Simulation summary

Formula  System  Theory  Remark  Result
Ga vacancy-3H complex in the near-interface region of Al2O3 on GaN(0001)  0.8 Å from the Al2O3/Ga-face GaN(0001) interface (interface 1), on the GaN side  HSE06 hybrid DFT  one site in one model; the defect moves or rebonds away from this site; this method missed its lab check  isotropic N-14 hyperfine coupling constant of the atom with the largest spin density, charge state +4 24.6 MHz
a Ga dangling bond (backed by three N) with added SH near the interface of Si3N4 on the polar faces of GaN  0.6 Å into the GaN from interface 1, the Ga face, (0001), of GaN against Si3N4  HSE06 hybrid DFT  one site in one model; this method missed its lab check  isotropic N-14 hyperfine coupling constant of the atom with the largest spin density, charge state +1 49.8 MHz